HSE06-D3(BJ)//r2SCAN+rVV10 run on hydroxylated w-ZnO(0001) with 5.6 bridging OH nm⁻², reaction O-[C3H9Si]* + HfCl4 → O-HfCl3* + [C3H9Si]Cl at a full inhibitor layer of (dimethylamino)trimethylsilane (bound by SiMe3(NMe2) + H* → SiC3H9* + C2H7N; 2.8 per nm²), 1.44 nm² of surface per supercell (remark: not checked against measurements; the polar slab has an unscreened field; the top may be a constrained point on the way into the layer) finished: E_TS − E(separated reactants) = 0.02 eV
transition-state theory on optB88-vdW//r2SCAN+rVV10 run on bare (0001) face of ruthenium, reaction Rh(acac)3 → Rh(acac)2* + acac* (Rh(acac)3 = tris(acetylacetonato)rhodium) at a full inhibitor layer of aniline (bound by aniline → C6H6N* + ½ H2; 1.9 per nm²), 1.57 nm² supercell, gas pressure 10 Pa (remark: not checked against measurements; with estimated vibrations) finished: log10 of net reaction events per site per second at 150 °C, disregarding competing reactions = -17.4, log10 of net reaction events per site per second at 250 °C, disregarding competing reactions = -15.3, log10 of net reaction events per site per second at 350 °C, disregarding competing reactions = -15.1